## amorphous In-Ga-Zn-O (In:Ga:Zn = 1:3:6), O atom (bonded to 1 In, 1 Ga and 1 Zn; 3.06 Å from the defect) at an O vacancy holding one H (charge +1; as H on metal; the missing O was bonded to 1 Ga and 3 Zn; nearest metals Zn at 1.7 Å, Zn at 2.1 Å, Ga at 2.7 Å, Zn at 2.7 Å and Ga at 3.5 Å)
r²SCAN results
remark: such values missed their lab check; a learned potential made the glass
¹⁷O C_Q: 4.48 MHz
asymmetry parameter of the nuclear quadrupole interaction: 0.62

## gaseous Hf(OMe)3(OSiMe3), name: trimethoxo(trimethylsiloxo)hafnium
ωB97M-V//ωB97X-D3(BJ) results
energy change of the cation on relaxation from the neutral geometry: -0.86 eV

## SiH2I2 adsorbed on Ni-terminated δ-Ni2Si(100) (axes b < a < c) precovered with 5.7 I per nm², 1.05 nm² cell
rev-vdW-DF2 results
remark: this method missed its lab check on clean surfaces; an adsorbed state may be short-lived; an adsorbate has partly split; it may split as it lands
ΔE_ads relative to the clean surface (positive = weaker adsorption): 1.51 eV

## AlAs, oxygen at the arsenic position paired with silicon at the aluminum position (OAs–SiAl), most favourable atomic arrangement for each defect charge
DD-r2SCAN results
remark: the pair may not be bound; not checked against measurements
relaxation volume (charge state +2, electron reservoir at the VBM): -7.3 Å³
charge-state +2 relaxation volume, Fermi level pinned to the conduction band edge: -13.2 Å³
lower bound over defect orientations of the formation energy change per unit tensile biaxial strain in the (001) plane, charge +2, Fermi level at VBM: -3 meV/%
maximum dE_f/dε over defect orientations for biaxial tensile strain in the (001) plane, q = +2, E_F at the VBM: 118 meV/%
lowest slope of formation energy vs. tensile strain among defect orientations, uniaxial stress along [110], charge +2, Fermi level at the valence band maximum: -13 meV/%
formation energy change per unit tensile strain under [110] uniaxial stress, highest value over orientations, q = +2, E_F at the valence band maximum: 113 meV/%

## wurtzite GaN (space group P63mc), Na on Ga's site, charge -2, C3v symmetry
HSE06 at r2SCAN's lattice results
average Na–N bond length over 4 bonds to the defect Na: 2.200 Å

## zinc-blende ZnS, vanadium at the zinc position
HSE results
nearest-neighbor V-S distance (charge state +1): 2.31 Å
distance of the V atom from the lattice site, charge +1: 0.04 Å
nearest-neighbor V-S distance (charge state 0): 2.39 Å
distance of the V atom from the lattice site, charge 0: 0.12 Å

## α-Ga2O3 (R-3c) with 1.56 % of the Ga atoms substituted by Zr, i.e. 6.5×10²⁰ Zr per cm³, periodic dopants in charge state q = 0, undoped lattice parameters from r2SCAN, w/o SOC
TASK on r2SCAN geometries results
remark: the same calculation in HSE06 missed its lab check
height of the Fermi level above the valence band top: 5.431 eV
electron conductivity effective mass: 0.395 mₑ
Drude plasma frequency: 1.50 eV

## gas-phase reaction CuCl2 → CuCl + Cl
a collision-limit estimate on CCSD(T)//PBE0-D3(BJ) results
remark: not checked against measurements; a large T1 diagnostic; the program warned about an electronic state
log10 of an upper bound on the high-pressure rate constant in s⁻¹ at 200 °C: -10.3
log10 of an upper bound on the high-pressure rate constant in s⁻¹ at 300 °C: -5.6
log10 of an upper bound on the high-pressure rate constant in s⁻¹ at 400 °C: -2.4